{"compound": "wurtzite GaN", "space_group": "P63mc", "system": "Be on Ga's site next to Mn on Ga's site, charge +1, spin 1, about Cs symmetry, nucleus: Ga with 4 N at 1.93 to 2.03 Å, 3.22 Å from the atom with the most spin, mean of 2 alike", "method": "DD-PBE0 on HSE06 geometries", "quadrupole coupling eQVzz/h of ⁶⁹Ga [MHz]": 22.7, "net spin on the atom (in its Voronoi cell) [electrons]": 0.007}